Within r2SCAN on r2SCAN+rVV10 geometries, a Si atom (bonded to 3 Cl and Si; one of 2 alike) of intact adsorbed Si2Cl6 on clean Ru(0001) surface (surface coverage 0.99 nm⁻²) (remark: at best metastable, as a reacted form is lower) is found to have a Bader charge of Si (ground state) of 2.25 e, a Bader charge of Si (with the core hole, counting its charge) of 1.22 e, an adsorbate's gain of Bader electrons with the core hole (which overstates the charge transfer) of 0.83 and a range of the initial-state Si 2p3/2 shifts over the like atoms (highest less lowest) of 0.07 eV.

Within PBE0-D3(BJ)//ωB97X-D3(BJ), gaseous Co(OH) (name: hydroxocobalt) (remark: not checked against measurements; not a one-electron transition, so may not be a spectrum's first strong band) is found to have a vertical ionization energy of 8.00 eV.

Within RPBE, Ti at the Σ17 (530)[001] symmetric tilt grain boundary in bcc Mo (one solute atom per 0.87 nm²) (remark: the same calculation in r2SCAN missed its lab check) is found to have a segregation energy from a substitutional site in bulk Mo (negative if bound) (most stable site) of 0.09 eV.

the reaction tmeda* → CH3N(CH2)CH2CH2N(CH3)CH3* + H* on Co/Si-terminated CoSi(100) (tmeda: tetramethylethylenediamine) was studied in r2SCAN+rVV10//rev-vdW-DF2 (remark: the same calculation in rev-vdW-DF2 missed its lab check; the slab's lower magnetic state isn't used), where its activation barrier from the adsorbed reactant equals 0.77 eV and its energy of the transition state relative to the gas-phase reactant equals -1.52 eV.

Au2 cluster adsorbed on the clean (1̄11) surface of monoclinic HfO₂ (no chemical reaction with the support) was studied in rev-vdW-DF2 (remark: the same calculation in r2SCAN+rVV10 missed its lab check), where its energy of the heaped or upright form less the flat-lying form equals 0.59 eV.

Within r2SCAN on r2SCAN+rVV10 geometries, a freestanding (101)-oriented Hf₀.₅Zr₀.₅O₂ thin film 6 cation layers thick, cut from the ferroelectric orthorhombic Pca2_1 phase (polarized along c, alternating planes of hafnium and zirconium, F⁻ attached to the positive face and fluorine substituted for oxygen on the negative face, 1 of each per 37 Å²) (remark: not checked against measurements) is found to have a surface energy (mean of both faces, relative to the crystal and free HF and H2O at 0 K) of 1.0 J/m², an energy relative to the bulk monoclinic (P21/c) phase and free HF and H2O at 0 K of 449.4 meV per cation, an energy of the crystal that it was cut from relative to the bulk monoclinic (P21/c) phase of 54.6 meV per cation, an energy change from the bare film (per pair of charges put on the faces, taking up HF and giving off H2O, negative if favorable) of -3.826 eV and a vacuum level at the polarization's positive face minus that at its negative face of -0.33 eV.

Within PBEsol, antipolar HfO₂ (orthorhombic, Pbca, No. 61) with cation-site occupancies of 12.5% La and 6.25% Ti and a compensating O-site vacancy fraction of 3.12% (fully relaxed Hf₂₆La₄Ti₂O₆₂ supercell, one special quasi-random structure) (remark: not checked against measurements) is found to have a shortest edge of the pseudocubic cell of 5.066 Å, a middle edge of the pseudocubic cell of 5.139 Å and a longest edge of the pseudocubic cell of 5.235 Å.

Within r2SCAN+rVV10, a cluster of 2 Bi atoms on a 1L h-BN sheet (most stable flat-lying geometry) is found to have a shortest Bi-Bi distance within the cluster of 2.67 Å, a shortest distance to a surface N atom of 3.68 Å, a net Bader charge on the cluster of 0.05 e, a net Hirshfeld spin moment on the cluster of 0.0 μB and an adhesion energy against the free cluster frozen in this shape (positive if bound) of 0.34 eV.